1. rhombohedral Ru6Pt (space group #166), (11-20) surface plane, thickness t = 4.0 Å: r2SCAN+SOC work function 4.51 eV
2. skutterudite BaFe4Sb12, neutral Sb antisite on the Fe site (SbFe), 34-atom simulation cell, with respect to the elemental phases: TM (remark: doubtful: it includes the strain energy of another functional's geometry) formation energy 0.87 eV
3. cubic Ti6Ga2O (space group #225), (111) surface plane, thickness t = 18.5 Å: MACE-MPA-0 (machine-learned potential) surface energy 2.05 J/m2
4. YScAl2O6 (space group Pmn21): HSE06 density 4.849 g/cm³, mean distance to the nearest neighbour 1.947 Å, lattice constant a 7.282 Å, lattice constant b 5.288 Å, lattice constant c 5.048 Å, mean distance from Sc to its 8 nearest neighbours 2.292 Å
5. hexagonal TaMo3Se6Te2 (space group #187): r2SCAN+rVV10 lattice constant a 3.359 Å, lattice constant c 27.03 Å
6. orthorhombic BaMg2O3 (space group #71), (100) surface plane, thickness t = 5.3 Å: HISS ionization potential 5.46 eV
7. hexagonal HfMoN2 (space group #187), substitutional W on the Hf site (WHf), 25% W substitution: SCAN density of states within about 0.4 eV of the Fermi level 0.413 states/eV per atom
8. orthorhombic GaAl4PSb4 (space group #44): r2SCAN+SOC theoretical band gap 0.69 eV
9. Ti8O15 (space group P-1), N substituting for O (site 14 of 15), 1 in 30: BLYP density of states within about 0.4 eV of the Fermi level 0.480 states/eV per atom, spin polarisation near the Fermi level 17.62 %, net spin moment of the cell 2.169 μB, largest spin moment on one atom 0.300 μB
10. rhombohedral tricalcium uranate (space group #148), neutral H interstitial defect (H_i), 40-atom supercell: PBEsol+U+D4 (remark: doubtful) theoretical widest gap near the Fermi level 3.286 eV
11. Mg2Si (space group Fm-3m), Pt substituting for Mg, 1 in 16: PBEsol (remark: doubtful) substitution energy -0.07 eV
12. Mo2CoNi4Cu (space group P4/mmm): PBEsol volume 11.7 Å³/atom
13. CrB-type YGe, (110) surface plane, thickness t = 7.9 Å: HSE12s+SOC theoretical band gap 0.00 eV [observed: bulk YGe (Cmcm): band gap = 0 eV (metallic, no gap)]
14. monoclinic In4GaAs3Sb2 (space group #8), (010) surface plane, thickness t = 8.7 Å: N12-SX theoretical smallest direct gap 1.510 eV
15. L12 TiPd3 (space group #221), (311) surface plane, thickness t = 3.5 Å: LDA density of states within about 0.2 eV of the Fermi level 0.810 states/eV per atom
16. LaScTiIr2 (space group I-4m2), (100) surface, 6.4 Å film: vdW-DF density of states within about 0.2 eV of the Fermi level 0.881 states/eV per atom